Computed values

interstitial Cl near the a-Al₂O₃/a-InGaZnO₄ interface (0.9 Å deep in a-InGaZnO₄ from interface 1, coordination 1 Ga + 1 Zn (q = +1), 1 Ga + 1 Zn (q = -1)) was studied in r²SCAN (remark: one site in one model; the glass itself may hold the carrier; includes a wider rearrangement of the stack; involves a charge at which the stack's own anions bond to each other; the defect moves or rebonds away from this site; not converged with the cell's size; the same calculation in HSE06 missed its lab check), where its defect level (+1/-1) above EV of a-InGaZnO₄ equals 0.17 eV.
A complex of In-site Mo and In-site Ga (MoIn–GaIn) in bixbyite In₂O₃ (ground-state structure at each charge state q) was studied in HSE06 (remark: the supercell may bias an open shell's anisotropy; not checked against measurements), where its minimum principal component of the elastic dipole tensor, charge state +2, Fermi level at the valence band maximum (positive for expansion) equals -12.9 eV, its middle of the three eigenvalues of the elastic dipole P, charge state q = +2, Fermi level pinned at the VBM, P > 0 for expansion equals -11.7 eV and its most positive principal value of the elastic dipole tensor for charge state +2, Fermi level pinned at the VBM (positive for an expansive defect) equals -8.7 eV.
Within r2SCAN+rVV10, the band of the antisymmetric N-C stretch of CH3 bonded to N (mixed with the rock of CH3 bonded to N; the lower in wavenumber of 2 such; one mode per cell) at the reacting site after the step N-H* + Hf(NMe2)4 → N-Hf(NMe2)3* + HNMe2 on amorphous Si3N4 with 4.3 NH2 and 4.3 NH per nm² (1.2 nm² cell) (remark: not checked against measurements; one small patch, and a learned potential made the glass; the product may have lower forms) is found to have an IR intensity per cell with the field normal to the surface of 0.9 km/mol.
Hf₀.₇₅Zr₀.₂₅O₂:Ca (Pca2₁, 3.12% cation-site substitution, 1.56% of O sites vacant for charge balance) (σ = 0, Hf₂₃Zr₈CaO₆₃ SQS (one configuration), homogeneous P reversal through Pbcm, O anions traversing the metal planes) was studied in HSE06 on r2SCAN+rVV10 geometries, where its computed bandgap (at the transition state) equals 4.89 eV.
Within r2SCAN ΔSCF on r2SCAN+rVV10 geometries, a surface C atom (bonded to 3 H, and to Cl of the adsorbate; 0.5 Å above the adsorbate-free surface's top heavy atom) beside reacted AlCl3 (split into AlCl2 (on O) and CH3Cl (with CH3 from the slab, with no bond to the surface)) on α-cristobalite SiO2(101) with 4.9 OCH3 per nm² (coverage 0.61 per nm²) (remark: its lab check passed, but had no case like this; other products may be lower) is found to have a C 1s binding energy (referenced to the vacuum level of the adsorbate-free surface, calibrated to one measured line) of 290.48 eV.
Within optB88-vdW//rev-vdW-DF2, the net reaction TiF₄(g) + 6SiH₃Cl(g) = TiSi₂(s) + SiF₄(g) + 3SiH₂Cl₂(g) + 6H₂(g) (remark: this method missed its lab check, putting depositions too far uphill) is found to have an electronic energy change of the reaction, ΔE of -1.28 eV, a ΔG at 200 °C with each gas at 1 bar of -2.56 eV, a ΔG at 300 °C with each gas at 1 bar of -2.80 eV and a ΔG at 400 °C with each gas at 1 bar of -3.05 eV.
a Ga vacancy near the interface of a HfO₂ layer on a GaN(0001) substrate (3.5-Å depth in GaN relative to interface 1, (0001) (Ga-polar) GaN face adjoining HfO₂, bonded to 4 N atoms) was studied in HISS (remark: one site in one model; shallow levels aren't counted; the defect moves or rebonds away from this site; includes a wider rearrangement of the stack), where its preferred charge state in the p-type limit (Fermi level at the GaN VBM) equals 4 e and its stable charge q at the GaN conduction-band edge Fermi level position equals -3 e.
Within RPBE//rev-vdW-DF2, the reaction Ir(CH2CHCHCH2)(Cp)* + O* → Ir(cyclo[CCHCHCHCH])(CH2CHCHCH2)* + OH* on Ir(211) precovered with 7.7 O per nm² (1.82 nm² cell) (remark: the clean surface's cell may differ in width) is found to have a ΔEa,app (covered − clean), with gas-phase reference states of 3.88 eV.
Within RPBE//rev-vdW-DF2, breakdown of CH₂C(N)NC already adsorbed on Al/Ru-terminated RuAl(110) into CH₂CN* and CN* (remark: not checked against measurements) is found to have an energy of reaction with all species adsorbed separately of -0.01 eV.
Within DD-RSH-CAM, a Cr interstitial defect (Crᵢ) in InAl₃As₄ in P-43m, no. 215 (ordered alloy) (remark: a lower state may be missing; a less sure level; a charge may not be stable; this method missed its lab check on levels) is found to have a PL FWHM (300 K, electron capture, initial charge +2) of 0.24 eV.
A complex of Hf-site Y and Hf-site Sr (YHf–SrHf) in polar orthorhombic HfO₂ in Pca2₁, no. 29 (charge 0, spin 1/2, about C1 symmetry, nucleus: Hf with 7 O at 2.02 to 2.25 Å, 4.39 Å from the atom with the most spin) was studied in PBEsol on HSE06 geometries (remark: a lower, rearranged state exists; the electron may be partly the host's own; the isotropic part lacks core polarization), where its isotropic hyperfine coupling constant of ¹⁷⁷Hf equals 2.33 MHz and its axial part (A∥ − A_iso)/2 of the ¹⁷⁷Hf hyperfine tensor equals 3.01 MHz.
Within r2SCAN+rVV10, a lone Hf atom adsorbed on Cl-covered Si(100)-2×1 (two Cl per dimer, one on each Si atom) (remark: this method missed its lab check on metal adatoms; one such structure, met by chance) is found to have an Ead from the free atom, after surface incorporation or rearrangement of -7.163 eV.
the SiH(CH₂)(CH₃)₂ + HCl abstraction channel of the gas-phase Cl + SiH(CH₃)₃ reaction was studied in PBE0-D3(BJ)//ωB97X-D3(BJ), where its ΔH_rxn at 298 K equals -11.8 kJ mol⁻¹.
Within r2SCAN-D4//ωB97X-D3(BJ), gaseous BCl2(iPr-amd) (name: dichloro(N,N'-diisopropylacetamidinato)borane) (remark: not checked against measurements) is found to have an IE_v of 7.97 eV, an adiabatic ionization energy (AIE) of 7.72 eV, an adiabatic electron affinity of 0.22 eV and an anion vertical detachment energy of 1.55 eV.
rock salt Zn0.67Mg0.33O with Zr on 2.08% of the cation sites and compensating vacancies on 2.08% of the cation sites (stress-free, one quasi-random Zn30Mg16ZrO48 cell) was studied in r²SCAN (remark: the same calculation in HSE06 missed its lab check), where its computed bandgap (counting any defect levels) equals 2.42 eV.
One H2 molecule in a-La₂Si₂O₇ was studied in rev-vdW-DF2 on r2SCAN+rVV10 geometries (remark: not checked against measurements; a learned potential made the glass), where its solution energy at the most stable site (relative to the free gas, negative if bound, median of 5 cells) equals -0.03 eV.